An O atom (neighbours Ga at 1.96 Å (which has 4 O), In at 2.09 Å (5 O), In at 2.17 Å (5 O), Zn at 2.25 Å (5 O); 1.8 Å from the defect) at an O vacancy (charge +2; the missing O was bonded to 2 In and 1 Ga; nearest metals In at 2.0 Å, Ga at 2.1 Å, Ga at 2.5 Å, In at 2.7 Å and Ga at 3.3 Å) in InGaZnO4 quenched into the amorphous state at 3 K ps⁻¹ (broadened by 1 eV, energy scale aligned to the experimental peak of ZnO) was studied in r²SCAN with half a core hole (remark: such values missed their lab check; a learned potential made the glass), where its onset energy of the oxygen K-edge NEXAFS spectrum at the 0.25 Mb level equals 531.76 eV, its E_centroid (O K-edge XAS, 528–548 eV) equals 538.68 eV, its E_peak (O K-edge XAS, peak 1 of 2) equals 533.5 eV and its hν at the 2nd of 2 O K-edge absorption maxima equals 541.0 eV.